IrAl (Pm3̄m), N bound to the Ir vacancy | PBEsol on rescaled r²SCAN geometries (remark: not checked against measurements; the real crystal is probably full of vacancies, unlike this ideal one) | log10 of the vacancy concentration per host atom required to trap 50% of the N at 100 °C -31.0 | log10 of the vacancy concentration per host atom required to trap 50% of the N at 400 °C -17.1 | log10 of the vacancy concentration per host atom required to trap 50% of the N at 800 °C -10.7
(001) surface of SnF₄, reaction Sn(CH3)2* + 2 F* → Sn vacancy + SnF2(CH3)2(g) at a top Sn atom (originally bonded to 6 F), A = 1.65 nm² per surface cell | r²SCAN+rVV10 (remark: not checked against measurements; a state may be metastable) | energy to desorb the etch product 3.50 eV
GaN (P6₃mc), c-type screw dislocation threading along [0001], Burgers vector [0001], line along [0001], core structure: double 6 ring, with bonds between like atoms, dipole array with cores 19 Å apart | r²SCAN (remark: the same calculation in HSE06 missed its lab check) | highest occupied level relative to the bulk VBM (bulk band gap 2.37 eV) 1.07 eV | lowest unoccupied level relative to the bulk VBM (bulk band gap 2.37 eV) 2.24 eV
clean (111) surface of copper, reaction RuO4 → RuO3* + O* at a full inhibitor layer of iodoethane (bound by EtI → C2H5* + I*; 2.7 per nm²), less one molecule per cell,, 1.48 nm² supercell, gas pressure 10 Pa | transition-state theory on rev-vdW-DF2//r²SCAN+rVV10 (remark: not checked against measurements; the product can fall back, so it assumes a further step that takes 1 s; with estimated vibrations) | log10 of the site-normalized net reaction rate in s⁻¹ at 150 °C, with competing channels neglected -5.5 | log10 of the site-normalized net reaction rate in s⁻¹ at 250 °C, with competing channels neglected -4.3 | log10 of the site-normalized net reaction rate in s⁻¹ at 350 °C, with competing channels neglected -3.5
unsupported 8-cation-layer (101) slab cleaved from ferroelectric o-Hf₀.₅Zr₀.₅O₂ (Pca21), polar axis: c, cation order: alternating Hf/Zr planes, biaxial strain: +1.5%, adsorbates: none | r²SCAN+rVV10 (remark: this method missed its lab check; it may have no barrier to the lower form; only metastable) | interlayer relaxation between cation layers 1 and 2 relative to the bulk (numbered from the positive polar surface) -28.1 % | interlayer relaxation between cation layers 2 and 3 relative to the bulk (numbered from the positive polar surface) 15.3 % | interlayer relaxation between cation layers 3 and 4 relative to the bulk (numbered from the positive polar surface) -7.6 % | interlayer relaxation between cation layers 4 and 5 relative to the bulk (numbered from the positive polar surface) 1.4 % | interlayer relaxation between cation layers 5 and 6 relative to the bulk (numbered from the positive polar surface) 1.1 % | interlayer relaxation between cation layers 6 and 7 relative to the bulk (numbered from the positive polar surface) 6.6 %
aqueous [Zn(CH3S)(H2O)4]⁺, distorted trigonal bipyramidal, singlet, ligand bound by 1 thiol S; ligand, in any protonation state: methanethiolate | B3LYP-D4/C-PCM with no outer waters | highest harmonic vibrational frequency 3829 cm-1
dissociative electron capture by gaseous SOBr to give SBr⁻ and atomic oxygen | r²SCAN-D4//ωB97X-D3(BJ) (remark: not checked against measurements) | thermochemical threshold Eth(0 K) 2.55 eV
free-standing (101) slab of tetragonal (P42/nmc) HfO₂ with 6 cation layers, indexed on a 3.6 × 3.6 × 5.2 Å cell, bare, doped with 1 La for Hf and 1 F for O per 45 Å² cell, dopants in the middle layers | one-shot HSE06 on r²SCAN+rVV10 orbitals and geometries (remark: not checked against measurements; the doped film is only metastable) | solution energy (taking up hexagonal La2O3 and HF and giving off monoclinic HfO2 and H2O) -0.679 eV per La
solid Zr(C8H9)(C7H7) (C8H9 has SMILES C=CCc1ccc[cH-]1, C7H7 has SMILES C1=CC=C[CH-]C=C1), molecular crystal in P21/c with Z = 4 in the primitive cell, ordered approximant of a disordered structure | rev-vdW-DF2 (remark: this method missed its lab check on differences between like compounds; this functional's sublimation energies depend on the pseudopotentials) | electronic sublimation energy (no vibrational corrections) 112.9 kJ/mol | approximate solid-to-gas enthalpy change at 298 K (static energy change − 2RT) 107.9 kJ/mol | rigid-molecule static sublimation energy (in-crystal molecular geometry) 118.3 kJ/mol | intramolecular energy change on going from the crystal conformation to the relaxed gas-phase conformation -5.4 kJ/mol
*CH₂C(C)C(CH₂)CH₂ → *CH₂CCH₂ + *CH₂CC on the Al-terminated (100) facet of RuAl | harmonic transition-state theory on rev-vdW-DF2 (remark: this method missed its lab check on barriers) | decadic logarithm of the forward rate coefficient in s⁻¹ at 200 °C -0.3 | decadic logarithm of the forward rate coefficient in s⁻¹ at 300 °C 2.1 | decadic logarithm of the forward rate coefficient in s⁻¹ at 400 °C 3.9 | 300 °C reverse rate constant per site at unit coverages, log10(k/s⁻¹) 5.0
Ni₅Al₃ (Cmmm), V_Ni-V_Al divacancy, with lattice parameters ordered a < b | RPBE (remark: the same calculation in r2SCAN missed its lab check on diffusion in compounds; a lower path may exist) | Em along c 1.01 eV | c-axis diffusion activation energy Q, E_f + Em, stoichiometric composition at 300 °C 3.28 eV | activation energy for c-axis migration, measured from the lowest-lying metastable configuration on the path 0.90 eV
α-cristobalite SiO2(101) with 4.9 single silanols per nm², reaction O-Ru(C5H5)* + N2H4 → O-Ru(NHNH2)* + CpH (co-reactant's ligand exchange; following O-H* + RuCp2 → O-Ru(C5H5)* + CpH; the grafted Ru is bonded to one O and one OH of the surface), 1.63 nm² cell | ωB97M-V//r²SCAN+rVV10 (remark: not checked against measurements) | binding energy before reaction (negative if bound) -1.48 eV | reaction energy after desorption of the gaseous product, relative to the separated reactants 2.79 eV | reaction energy for the lowest-energy site found, between separated reactants and separated products 1.74 eV | E_rxn with the gaseous product still adsorbed, relative to the separated reactants 0.34 eV | desorption energy of the volatile product 2.45 eV
Si(100)-(2×1), with one Cl on each dimer atom, etch step (*Si)2(*SiCl)SiCl + Cl2(g) → (*Si)2SiCl2 + *SiCl2 (Cl2 breaking the Si-Si dimer bond), 1.18 nm² cell | r²SCAN+rVV10 | ZPE correction to the adsorption energy before reaction 0.01 eV | change in zero-point energy from the separated reactants to the product 0.05 eV
an isolated pair of neutral Ba and Pb atoms, lowest electronic state found, relative to the separate atoms | scalar-relativistic CCSD(T) (remark: not checked against measurements; lacks spin-orbit coupling, which matters here) | interaction energy at a separation of 1.2 Å 172.6 eV | interaction energy at a separation of 1.3 Å 118.0 eV | interaction energy at a separation of 1.4 Å 81.92 eV | interaction energy at a separation of 1.5 Å 57.43 eV | interaction energy at a separation of 1.6 Å 40.42 eV | interaction energy at a separation of 1.8 Å 19.90 eV
clean (110) surface of tungsten, reaction [C5H7O2]* + Mo(NtBu)2(NMe2)2 → NMe2* + [C5H7O2]Mo(NtBu)2(NMe2)* (Mo(NtBu)2(NMe2)2 = bis(tert-butylimido)bis(dimethylamido)molybdenum) at a full inhibitor layer of acetylacetone (enol) (bound by Hacac → C5H7O2* + ½ H2; 2.7 per nm²), slab cell with a surface area of 1.48 nm² | rev-vdW-DF2//r²SCAN+rVV10 (remark: not checked against measurements) | reaction energy with the products still adsorbed, referenced to the separated reactants 2.03 eV
gaseous Al(NMe2)3, name: tris(dimethylamido)aluminium | binary-encounter-Bethe (BEB) theory on Hartree-Fock orbitals with an ωB97M-V threshold (remark: not checked against measurements) | electron-impact ionization rate constant (Maxwellian EEDF, Te = 2 eV) 1.1e-15 m³/s | electron-impact ionization rate constant (Maxwellian EEDF, Te = 3 eV) 6.6e-15 m³/s | electron-impact ionization rate constant (Maxwellian EEDF, Te = 5 eV) 3.7e-14 m³/s | electron-impact ionization rate constant (Maxwellian EEDF, Te = 10 eV) 1.8e-13 m³/s
P42/nmc tetragonal Hf₀.₅Zr₀.₅O₂ containing 6.25% silicon on the metal sites, epitaxially strained to the (001) plane of the polar phase at +1% biaxial strain, in its own lowest-energy orientation, single Hf₁₅Zr₁₅Si₂O₆₄ SQS | LDA (remark: not checked against measurements; the tetragonal cell is distorted, and is tetragonal only on average) | mean high-frequency relative permittivity 5.16
single gas-phase pair of neutral B and Mn atoms, lowest state identified, negative values mean the manganese end is negative | scalar-relativistic r²SCAN | dipole moment at a separation of 0.1 Å 2.91 D | dipole moment at a separation of 0.125 Å 2.96 D | dipole moment at a separation of 0.15 Å 2.90 D | dipole moment at a separation of 0.2 Å 2.70 D | dipole moment at a separation of 0.25 Å 2.50 D | dipole moment at a separation of 0.3 Å 2.26 D
C2H6 adsorbed on Si-terminated C49-TiSi2(021) (axes a < c < b) | detailed balance with unit sticking on optB88-vdW//rev-vdW-DF2 (remark: the same calculation in rev-vdW-DF2 missed its lab check on binding energies) | log10 k_des (s⁻¹) at 200 °C 11.4 | log10 k_des (s⁻¹) at 300 °C 11.6 | log10 k_des (s⁻¹) at 400 °C 11.8
La₂O₃ (P3̄m1), A-type structure, in tension along [10-10], other stresses relaxed | r²SCAN (remark: on a coarse k-mesh that may miss the band edges) | Eg at the highest stress reached with r2SCAN 3.43 eV
gas-phase dissociation ZnMe(NHMe)⁺ → ZnMe⁺ + NHMe | ωB97M-V//ωB97X-D3(BJ) (remark: not checked against measurements) | ΔE_diss(0 K) 2.65 eV
single gas-phase pair of neutral Mn and Te atoms, lowest state found, head-on (180° c.m. scattering), c.m. energies | scalar-relativistic MP2 (remark: not checked against measurements) | distance of closest approach r0 at E = 1 eV 1.925 Å | distance of closest approach r0 at E = 3 eV 1.829 Å | distance of closest approach r0 at E = 10 eV 1.640 Å | distance of closest approach r0 at E = 100 eV 1.115 Å | distance of closest approach r0 at E = 300 eV 0.864 Å | distance of closest approach r0 at E = 1000 eV 0.617 Å
dissociation of FeF(CO)₂ into Fe(CO)₂ and F in the gas phase | B2GP-PLYP-D3(BJ)//ωB97X-D3(BJ) (remark: not checked against measurements; the double hybrid and the other functionals disagree; a ground state's spin is unsure; spin-contaminated) | dissociation energy at 0 K 4.18 eV
HCHO on fluorinated alpha-Al₂O₃(0001) with 15.3 bridge-bonded F per nm², adsorbed as the whole molecule, 0.73 per square nanometre | r²SCAN+rVV10 (remark: not checked against measurements) | adsorption energy E_ads (negative = exothermic) -0.20 eV